First-principles data

The C–Y complex (C_N–Y_Al) in wurtzite AlN (P63mc, hexagonal) (charge 0, spin 1/2, about C3v symmetry, nucleus: N with 4 Al at 1.88 to 1.90 Å, 2.88 Å from the atom with the most spin, mean of 3 alike) was studied in HSE, where its isotropic ¹⁴N hyperfine coupling a equals 7.27 MHz, its axial ¹⁴N hyperfine coupling b (A∥ = a + 2b) equals 2.53 MHz, its quadrupole coupling eQVzz/h of ¹⁴N equals 0.16 MHz, its field-gradient asymmetry η equals 0.25, its net spin on the atom (in its Voronoi cell) equals 0.045 electrons and its net s spin on the atom (in its PAW sphere) equals 0.003 electrons.
Within r2SCAN on HSE06 geometries, the C–O complex (C_N–O_N) in h-BN (at the measured lattice, charge +1, spin 1/2, about Cs symmetry, nucleus: N with 3 B at 1.43 to 1.46 Å, 2.53 Å from the atom with the most spin) (remark: in a test radical the isotropic part was over 25% off the all-electron value) is found to have an isotropic ¹⁴N hyperfine coupling a of 1.60 MHz and an axial ¹⁴N hyperfine coupling b (A∥ = a + 2b) of 1.57 MHz.
The Al–Mn complex (Al_Ga–Mn_Ga) in wurtzite GaN (charge +1, spin 3/2, about C1 symmetry, nucleus: N with 1 Mn at 1.88 Å and 3 Ga at 2.00 to 2.01 Å, 1.88 Å from the atom with the most spin) was studied in DD-PBE0 on HSE06 geometries, where its isotropic ¹⁴N hyperfine coupling a equals -3.20 MHz, its axial ¹⁴N hyperfine coupling b (A∥ = a + 2b) equals -2.14 MHz, its quadrupole coupling eQVzz/h of ¹⁴N equals 1.33 MHz and its net spin on the atom (in its Voronoi cell) equals -0.073 electrons.